DFT results

(0001) Fe2 Ir3 surface (R-3m), d_slab = 10.6 Å
functional: DFT (PBEsol)
vacuum work function: 5.40 eV

Pt3Si (Pnma), (100) surface, 8.3 Å film
functional: DFT (r2SCAN)
vacuum work function: 5.01 eV

(10-10) Cu3 Ir1 surface (P63/mmc), d_slab = 4.5 Å
functional: optB88-vdW
vacuum work function: 5.19 eV

(10-10) Sb2 Se6 Sn3 surface (P-31m), d_slab = 12.1 Å
functional: hybrid DFT (HSE06)
remark: doubtful: this k-mesh is coarse for a metal
vacuum work function: 4.53 eV

PtCu3 (I4/mmm), (100) surface, 9.3 Å film
functional: DFT (PBEsol)
vacuum work function: 4.99 eV

(101) Fe2 Pt3 V1 surface (P4/mmm), d_slab = 10.5 Å
functional: DFT (PBEsol)
vacuum work function: 4.89 eV

(100) Au4 Ga1 Sb2 Sn1 surface (I4/mmm), d_slab = 11.2 Å
functional: hybrid DFT (HSE06)
vacuum work function: 4.53 eV

Al1 Cu2, slab cut parallel to the (001) plane, thickness ≈ 11 Å
functional: DFT (LDA)
vacuum work function: 4.68 eV

(110) Ge1 Ir1 Mg1 Ru1 surface (F-43m), d_slab = 4.3 Å
functional: MS1
vacuum work function: 4.25 eV

Ni6Zn2Ge, (10-10) film, about 12 Å thick (on the ordered crystal's own axes), with Au for the outermost Ni
functional: AM05
vacuum work function: 5.01 eV

(100) La2 N1 Te1 surface (P4/nmm), d_slab = 9.4 Å
functional: DFT (PBEsol)
vacuum work function: 2.33 eV

(10-11) Sn4 Ti6 Y1 surface (R-3m), d_slab = 14.5 Å
functional: HSE03
vacuum work function: 3.79 eV

Ca3Zn2Si4 (C2/m), (010) surface, 8.2 Å film
functional: HSE12s
vacuum work function: 3.53 eV

(110) Pd2 Sc3 Zr1 surface (P4/mmm), d_slab = 9.3 Å
functional: DFT (PBEsol)
vacuum work function: 3.54 eV

(100) Al2 Hf1 Ta2 surface (P4/mbm), d_slab = 10.7 Å
functional: hybrid DFT (HSE06)
vacuum work function: 4.12 eV

(100) Co2 Sn1 U2 surface (P4/mbm), d_slab = 7.2 Å
functional: PBEsol+SOC
vacuum work function: 3.25 eV